Simulation summary

We ran r2SCAN on Ag1 Lu1 Te2 [R-3m, rhombohedral] and found that its density is 7.86 g/cm³, its energy above competing phases is 64 meV/atom and its cohesive energy is 3.88 eV/atom. Experiment gives Ag1 Lu1 Te2 (trigonal, CuScS2 type, P3m1) a density of 8.06 g/cm³ (X-ray).

We ran r2SCAN on Be1 Cl4 Li2 [Pmn21, orthorhombic] and found that its net magnetic moment is 0.00 μB per atom.

When As4 Br1 K1 O6 [P6/mmm, hexagonal] is calculated with the Bethe-Salpeter equation (on r2SCAN's bands), the total oscillator strength of the first bright exciton is 6.33 per nm³, the height of the lowest singlet exciton above the lowest triplet is 500.4 meV, the binding energy of the lowest singlet exciton by the Bethe-Salpeter equation is 0.690 eV and the height of the first bright exciton above the lowest singlet is 0.000 meV.

We ran PBEsol with the coupling to phonons on Hf1 Lu1 Re1 W3 [R3m, rhombohedral] and found that its Sommerfeld coefficient γ is 7.61 mJ/(mol K²).